{"formula": "Ta2MgBa3S9", "sg": "P-3m1, no. 164", "xc": "MACE-MPA-0 (machine-learned potential)", "remark": "without LO-TO splitting", "top zone-centre optical mode [1/cm]": 417}
{"formula": "Bi2Ba", "sg": "P2_1/m, no. 11", "xc": "DFT (PBEsol)", "remark": "without LO-TO splitting", "top zone-centre optical mode [1/cm]": 111}
{"formula": "Sr2MgRhO6", "sg": "R-3", "xc": "SevenNet-l3i5 (machine-learned potential)", "remark": "without LO-TO splitting", "top zone-centre optical mode [1/cm]": 666}
{"formula": "Ni4Pd4Fe", "sg": "I4/mmm, no. 139", "case": "under biaxial strain of +1.5% in the (110) plane", "xc": "DFT (r2SCAN)", "V/N [Å³/atom]": 13.0}
{"formula": "In2Co2Ir2FeMn", "sg": "P-4m2, no. 115", "case": "P-4m2 ordering, 33% unlike pairs", "xc": "DFT (r2SCAN)", "near-Fermi-level density of states (DOS, window half-width ≈ 0.4 eV) [states/eV per atom]": 0.469, "spin polarisation in the vicinity of the Fermi level [%]": -11.75, "maximum site-projected spin moment [Bohr magnetons]": 3.559, "relative energy taking the P-4m2 atomic ordering with 100% unlike-species pairs as zero [meV atom⁻¹]": -17.77}
{"formula": "Mg4SiGeO8", "sg": "F-43m", "case": "+1.5% biaxial strain in the (001) plane, other dimensions held", "xc": "DFT (r2SCAN)", "remark": "doubtful: two programs disagree under PBEsol", "strain energy [meV atom⁻¹]": 5.300}
{"formula": "ordered Si0.5Sn0.5", "sg": "P6_3mc, no. 186", "case": "(0001) biaxial strain, ε_∥ = +3%, ε_⊥ = 0", "xc": "DFT (PBEsol)", "strain energy [meV atom⁻¹]": 20.78, "⟨σ_∥⟩ (tension positive) [GPa]": 3.970}
{"formula": "SnNd2LaO", "sg": "P4/mmm, no. 123", "case": "under biaxial strain of +2% in the (001) plane", "xc": "DFT (LDA)", "remark": "doubtful", "near-Fermi-level density of states (DOS, window half-width ≈ 0.2 eV) [states/eV per atom]": 4.631}